First-principles data

Crystal	Space group	Case	Theory	Remark	Formation enthalpy [eV/atom]
W3Ni	Pm-3n	-	r2SCAN meta-GGA	-	0.18
Pb2BO3Br	P321	-	r2SCAN meta-GGA	-	-1.84
Sr4Zn	I4/mmm	-	PET-OMAD-S (machine-learned potential)	-	-0.05
BaBi2O4	Cmcm	-	MACE-MPA-0 (machine-learned potential)	-	-1.76
MoIrSi	Pnma	-	LAK	doubtful: it includes the strain energy of another functional's geometry	-0.56
Ge2In2S5	P-3m1	-	HSE06 hybrid DFT	doubtful: it includes the strain energy of another functional's geometry	-0.39
CTe2	Pbcn	-	DFT (PBEsol)	doubtful: it includes the strain energy of another functional's geometry	1.31
C8H5FN2O6	P-1	-	rVV10	-	-0.37
Sc2InSe	R3m	-	rSCAN	doubtful: it includes the strain energy of another functional's geometry	-1.10
Ba2SrTi3O9	Amm2	-	r2SCAN meta-GGA	doubtful: it includes the strain energy of another functional's geometry	-3.46
Lu2SeO5	Aem2	-	MACE-MPA-0+D3(BJ) (machine-learned potential)	-	-2.86
C2N4O4Se3	C2/c	-	r2SCAN meta-GGA	doubtful: it includes the strain energy of another functional's geometry	0.37
Ir3CuAl4	I4/mmm	I4/mmm order with 42% unlike pairs	DFT-LDA	doubtful: it includes the strain energy of another functional's geometry	-0.82
NbCu7	Fm-3m	-	r2SCAN meta-GGA	-	0.23
TaZr2TiN2	Amm2	-	PET-OMat-S (machine-learned potential)	-	-1.20
ScNbO4	I41/a	-	RPA@r²SCAN	-	-3.26
LaLu2Co2B2O3	I4/mmm	-	DFT (PBEsol)	-	-1.85
AgZnTaO4	I-4	-	DFT-LDA	doubtful: it includes the strain energy of another functional's geometry	-1.90
ScGa2BN4	R3m	-	DFT (PBEsol)	-	-0.70
ordered Cd0.6Zn0.4Te	Cm	-	MS-PBEl	doubtful: it includes the strain energy of another functional's geometry	-0.44
Lu2Cu2S5	P42/m	-	optB88-vdW	doubtful: it includes the strain energy of another functional's geometry	-1.27
MoPt2Se4STe	Cm	-	BLYP	doubtful: it includes the strain energy of another functional's geometry	-0.20
YPt3Ge	P4mm	-	MACE-MPA-0 (machine-learned potential)	-	-0.90
Y2Cu2Te	P-6m2	-	DFT-LDA	doubtful: it includes the strain energy of another functional's geometry	-0.70
CrAs2	Pnnm	-	PET-OMat-S (machine-learned potential)	not the ground state	-0.10
CrCo3	P63/mmc	-	DFT-LDA	doubtful: it includes the strain energy of another functional's geometry	-0.11
GeBi2Se2Te2	R-3m	-	PET-OMAD-S (machine-learned potential)	doubtful: it relaxed to a cell whose proportions differ from the given one's by over 8%	-0.06
NaTiSe2	C2/c	-	r2SCAN meta-GGA	-	-1.30
NbTa5Mo6	Immm	-	r²SCAN+rVV10	doubtful: it includes the strain energy of another functional's geometry	-0.19
IrPtNi2Al4	I4mm	-	r2SCAN meta-GGA	-	-0.83
Ga7P3AsSb3	Imm2	-	DFT (PBEsol)	-	0.01
BaSrBiSbO6	F-43m	-	HSE06 hybrid DFT	-	-2.04